Calculated properties

Q: What does rev-vdW-DF2//r2SCAN+rVV10 give for CO2 on trimethylsilylated α-cristobalite SiO2(101) (2.4 OSiMe3 and 2.4 OH per nm²) (coverage 0.61 per nm², intact) (remark: not checked against measurements; one of several forms of this termination; at best metastable, as a reacted form is lower in r2SCAN+rVV10)?
A: The adsorption energy (negative if bound) is -0.32 eV.